First-principles data

HfSnPtS6 (space group P312); rVV10; lowest optical phonon at the zone centre (negative if imaginary) 31.83 cm⁻¹
Sc$_{3}$Zn$_{4}$Si$_{2}$ (space group P$\bar{6}$2m); DFT (PBEsol); lowest optical phonon at the zone centre (negative if imaginary) 133.3 cm⁻¹
TiIrGe (space group P$\bar{6}$m2); DFT (PBEsol); lowest optical phonon at the zone centre (negative if imaginary) 108.0 cm⁻¹
BaPd2Au4 (space group I4/mmm); DFT (PBEsol); lowest optical phonon at the zone centre (negative if imaginary) 48.18 cm⁻¹